{"formula": "cubic Mo", "sg": "Im-3m", "case": "pulled along [111] under a steady isostatic pressure of 8 GPa, otherwise free to deform, stress and strain zeroed after pressurization", "xc": "DFT-r2SCAN", "length of the most stretched Mo–Mo bond at 12.5% tensile strain [Å]": 3.042, "length of the most stretched Mo–Mo bond at 15% tensile strain [Å]": 3.109, "length of the most stretched Mo–Mo bond at 17.5% tensile strain [Å]": 3.177, "length of the most stretched Mo–Mo bond at 20% tensile strain [Å]": 3.245, "length of the most stretched Mo–Mo bond at 22.5% tensile strain [Å]": 3.312, "length of the most stretched Mo–Mo bond at 25% tensile strain [Å]": 3.380}